DFT results

We ran DFT-r2SCAN on PbMg15Te16 in P-4m2, #115 and found that its shear modulus is 10 GPa and its Young's modulus is 28 GPa. We ran DFT (LDA) on a La2Pt6Si(111) slab in P4mm, #99 and found that its surface energy is 1.60 J/m2. We ran r2SCAN+D4 on La6Sn6V5S22 in P-1, #2 and found that its net moment is 0.00 μB/atom. We ran DFT-r2SCAN on Nb3Rh4Sb4 in P-43m, #215 and found that its shear modulus is 39 GPa and its Young's modulus is 107 GPa. When K3SiF7 in P4/mbm, #127 is calculated with DFT-r2SCAN, the energy of formation is -3.33 eV/atom. When Sr4Nd4Ga3AlO16 in C2 is calculated with DFT-r2SCAN, the volume is 12.9 Å³/atom. We ran r2SCAN+rVV10 on an orthorhombic antiperovskite Ba3SiO(121) slab (remark: perhaps lowered by a distortion) and found that its surface energy is 0.60 J/m2. We ran evGW0 from r2SCAN on SbO(PO4) in C2/c, #15 and found that its least direct gap by evGW0 is 6.39 eV. We ran r2SCAN+rVV10 on Mg4CrN4Se in I-4 and found that its density is 3.44 g/cm³, its energy above competing phases is 117 meV/atom and its cohesive energy is 4.20 eV/atom. When Zr5C4O in R-3m is calculated with DFT-r2SCAN, the density is 6.67 g/cm³, the energy above competing phases is 49 meV/atom, the cohesive energy is 7.56 eV/atom and the states at Fermi level is 0.30 per eV per atom. We ran r2SCAN+U on AlMoO3 in P2_1/m, #11 and found that its volume is 11.9 Å³/atom. When LiCa3GaAs2S2 in P2/m, #10 is calculated with DFT-r2SCAN, the energy of formation is -1.61 eV/atom. When Ir4Zn in I4/m, #87 is calculated with DFT-r2SCAN, the density is 19.73 g/cm³, the energy above competing phases is 29 meV/atom, the cohesive energy is 6.06 eV/atom and the states at Fermi level is 0.49 per eV per atom. We ran r2SCAN+rVV10 on ordered Sc1.5In0.5N in P6_3/mmc, #194 and found that its density is 5.12 g/cm³, its energy above competing phases is 7 meV/atom, its cohesive energy is 5.84 eV/atom and its states at Fermi level is 0.34 per eV per atom. We ran r2SCAN+rVV10 on Ca2Y2O5 in R-3m, #166 and found that its shear modulus is 63 GPa and its Young's modulus is 164 GPa. We ran DFT-r2SCAN on Nb8Au3N4 in R3m, #160 and found that its bulk modulus is 211 GPa. When Rb2HfTe3 in P2_1/c, #14 is calculated with r2SCANh, the calculated least direct gap is 0.97 eV, the calculated band gap with spin-orbit coupling is 0.83 eV, the density is 5.14 g/cm³ and the energy above competing phases is -15 meV/atom. We ran DFT-r2SCAN on a theta-tantalum mononitride(30-31) slab and found that its surface energy is 3.22 J/m2. We ran DFT-r2SCAN on K2TaVN4 in Pbca, #61 and found that its energy of formation is -1.03 eV/atom. When Cu2MgSnSe4 in I-4 is calculated with DFT-HSE06, the calculated least direct gap is 0.97 eV and the calculated band gap with spin-orbit coupling is 0.89 eV. We ran DFT-r2SCAN on Sc5In7Sn8 in I4/m, #87 and found that its net moment is 0.00 μB/atom. When the (310) surface of Sr6Ca3Sn7Se16 in Pm-3n is calculated with r2SCAN+rVV10, the surface energy is 0.53 J/m2. We ran r2SCAN+U on Ni19FeO20 in C2/c, #15 and found that its net moment is 0.05 μB/atom. We ran r2SCAN+rVV10 on LaZrN2 in R-3m, #166 and found that its shear modulus is 120 GPa and its Young's modulus is 299 GPa.